Calculated properties

orthorhombic Pd6AuAl2 (space group Fmmm, #69); HSE12; density of electronic states g(E) within roughly 0.2 eV on either side of the Fermi level 0.254 states/eV per atom